Computed values

According to PBEsol on r2SCAN+rVV10 geometries, a free-standing (101) film of 5 cation layers cut from tetragonal (P42/nmc) HfO2 (indexed on a 3.6 × 3.6 × 5.2 Å cell, at +1.5% biaxial strain, bare) (remark: not checked against measurements; it may have no barrier to the lower form; only metastable) has a surface energy γ (mean of both faces, relative to the equally strained crystal) of 1.29 J m-2, a relative energy (unstrained monoclinic P21/c bulk taken as zero) of 515.8 meV per cation and an absolute value of the vacuum-level discontinuity across the film of 0.02 eV. According to PBEsol on r2SCAN+rVV10 geometries, a vacuum-separated ZrO2 (001) slab containing 6 cation planes and constructed from the non-centrosymmetric orthorhombic structure (space group Pca2_1) (polarization along c, per 27 Å² cell: 3 H2O on each side, 1 H⁺ removed from the positive side and added to the negative side) (remark: not checked against measurements) has a surface energy γ (mean of both faces, relative to the crystal and free H2O at 0 K) of -0.64 J m-2, an energy measured from the monoclinic (P21/c) bulk and a reservoir of free H2O at 0 K of -125.3 meV per cation and a bulk energy difference ΔE, parent phase minus monoclinic (P21/c) phase of 52.3 meV per cation. According to HSE06 on r2SCAN+rVV10 geometries, a vacuum-separated Hf0.5Zr0.5O2 (100) slab containing 6 cation planes and constructed from the non-centrosymmetric orthorhombic structure (space group Pca2_1) (polar c axis, layer-by-layer Hf/Zr ordering, 1 adsorbed HF per face per 26 Å² surface unit cell) (remark: not checked against measurements) has a surface energy γ (mean of both faces, relative to the crystal and free HF at 0 K) of 0.08 J m-2, an energy measured from the monoclinic (P21/c) bulk and a reservoir of free HF at 0 K of 88.7 meV per cation, a bulk energy difference ΔE, parent phase minus monoclinic (P21/c) phase of 66.5 meV per cation and an average adsorption energy E_ads per HF molecule, referenced to the clean slab (negative if favourable) of -2.173 eV. According to RPBE//rev-vdW-DF2, ScSi(110) (No. 63) (outer planes as cut: Sc/Sc/Si/Si at depths of 0.0/1.0/2.1/2.7 Å, axes: 4.0 × 9.9 × 3.7 Å) (remark: not checked against measurements) has a surface energy γ (at mid-range chemical potentials) of 2.06 J m-2. At the r2SCAN+rVV10 level, an unsupported 6-cation-layer slab model of the (11-20) surface of α-Al2O3 (corundum, R-3c) (Miller indices referred to a 4.8 × 4.8 × 13.0 Å cell, 4 HF adsorbed per 36 Å² surface cell on each side) (remark: not checked against measurements) shows a surface energy γ (mean of both faces, relative to the crystal and free HF at 0 K) of -1.31 J m-2, an energy relative to bulk corundum (α phase, R-3c) and isolated HF at 0 K of -241.6 meV per cation and an average adsorption energy E_ads per HF molecule, referenced to the clean slab (negative if favourable) of -2.130 eV. According to r2SCAN on r2SCAN+rVV10 geometries, a freestanding (110)-oriented film of rocksalt ZnO (Fm-3m, 9 cation layers thick) (unpassivated) (remark: not checked against measurements) has a surface energy γ (mean of both faces) of 1.76 J m-2, an energy above the bulk wurtzite phase (P63mc) of 516.7 meV per cation, an energy of the crystal that it was cut from relative to the bulk wurtzite (P63mc) phase of 203.3 meV per cation and an absolute value of the vacuum-level discontinuity across the film of 0.00 eV. According to r2SCAN+rVV10//rev-vdW-DF2, CoSi(110) (No. 198) (outer planes as cut: CoSi/Si/Si/CoSi at depths of 0.0/0.6/1.0/1.6 Å) (remark: not checked against measurements) has a surface energy γ (at mid-range chemical potentials) of 2.73 J m-2. At the RPBE on rescaled PBEsol geometries level, the (335) surface of NiSi2 (fluorite structure, unreconstructed, terrace ending in a whole Si-Ni-Si layer, vicinal to (111), lowest-energy edge termination in PBEsol at midway chemical potentials, whose least coordinated atom is Si with 5 neighbours, stoichiometric) (remark: not checked against measurements) shows a surface energy γ of 1.05 J m-2. At the r2SCAN on r2SCAN+rVV10 geometries level, a free-standing (101) film of 4 cation layers cut from anatase (I41/amd) TiO2 (2×1 cell, with 1 × (O replaced by 2 F) on each face per 39 Å² cell) (remark: not checked against measurements) shows a surface energy γ (mean of both faces, relative to the crystal and free HF and H2O at 0 K) of 0.05 J m-2, an energy of the exchange reaction between the bare film and HF, evolving H2O, per O replaced by 2 F (negative if exothermic) of -1.494 eV and an absolute value of the vacuum-level discontinuity across the film of 0.00 eV. According to one-shot HSE06 on r2SCAN+rVV10 orbitals and geometries, a (0001) slab in vacuum with 2 cation layers cleaved from bulk wurtzite GaN (space group P6_3mc) ((2×2) surface cell of 35 Å², F⁻ added to the positive face and H⁺ to the negative face, 3 of each) (remark: not checked against measurements) has a surface energy γ (mean of both faces, relative to the crystal and free HF at 0 K) of 0.15 J m-2 and a ΔE vs. bulk WZ (P63mc) + free HF at 0 K of 82.0 meV per cation. According to LDA on r2SCAN+rVV10 geometries, a free-standing (11-20) film of 3 cation layers cut from hexagonal (P-3m1) La2O3 (indexed on a 3.9 × 3.9 × 6.1 Å cell, bare) (remark: not checked against measurements) has a surface energy γ (mean of both faces) of 1.21 J m-2, an energy relative to the bulk hexagonal (P-3m1) phase of 1041.7 meV per cation and an absolute value of the vacuum-level discontinuity across the film of 0.01 eV. At the rev-vdW-DF2 level, WAl5(10-11) (No. 182) (outer planes as cut: Al/Al/Al/Al at depths of 0.0/0.3/0.6/1.0 Å, number 3 by rising energy of 3 such terminations, which differ deeper down) (remark: not checked against measurements) shows a surface energy γ (at mid-range chemical potentials) of 1.61 J m-2, a surface energy γ (Al-poor limit) of 1.62 J m-2 and a surface energy γ (Al-rich limit) of 1.60 J m-2.